Calculated properties

Formula  Space group  System  Method  Remark  Result  measured
ZnHg3PbS5  R3m  using the CdHg3ZnS5 cell parameters  HSE12s+SOC  -  computed lowest direct bandgap 1.140 eV  -
GaSnNaF6  P3  -  ωB97X  -  computed lowest direct bandgap 10.43 eV  -
ordered In0.375Ga0.625Se0.625S0.375  P3m1  pressurized to 3 GPa  rVV10  -  computed lowest direct bandgap 0.391 eV  -
GaBiAg2Te4  I-4  -  DFT (LDA)  -  computed lowest direct bandgap 1.020 eV  -
ordered HfSn0.5Si0.5O4  Cmm2  -  LDA+U  -  computed lowest direct bandgap 3.011 eV  -
SnCaS2  P4/mmm  (001) in-plane biaxial strain of -3%  B3LYP  doubtful  computed lowest direct bandgap 0.884 eV  -
HfSeTe  P63mc  -  HSE06+D3(BJ)  doubtful: the gap is so narrow that the bands may be crossed or inverted  computed lowest direct bandgap 1.212 eV  -
barium hexafluorostannate  Fm-3m  (001) in-plane biaxial strain of +1.6%  DD-r2SCANH+SOC  -  computed lowest direct bandgap 12.79 eV  -
AlScMgO4  Imma  -  DD-r2SCANH  -  computed lowest direct bandgap 7.643 eV  -
ordered InAs0.25P0.25Sb0.5  I-4  uniaxial strain ∥ [001]: +1%  DFT-HSE06  -  computed lowest direct bandgap 0.515 eV; total energy per atom referenced to zero strain 0.504 meV per atom; uniaxial stress σ (positive in tension) 0.454 GPa  -
MgZn2S3  P3m1  at 0.5 GPa  HSE12  -  computed lowest direct bandgap 3.963 eV  -
ordered Mg0.5Zn0.5Se  R3m  (0001) in-plane biaxial strain of -1.2%  GW (G0W0@PBE)  -  computed lowest direct bandgap 2.935 eV  -
RbGeSbBr6  P312  -  DD-PBE0  -  computed lowest direct bandgap 4.238 eV  -
ordered Ga0.5Al0.5N  P4/mmm  (100) in-plane biaxial strain of -2%  GLLB-SC  -  computed lowest direct bandgap 3.507 eV  -
Si5Sn  I-4m2  -  DFT-HSE06  -  computed lowest direct bandgap 0.903 eV  -
AlLi3P2  Ibam  -  DFT-HSE06  -  computed lowest direct bandgap 2.432 eV; harmonic average of the effective mass of holes over crystal directions 0.440 mₑ  AlLi3P2 (orthorhombic, Cmce): band gap 2.75 eV (approximate value)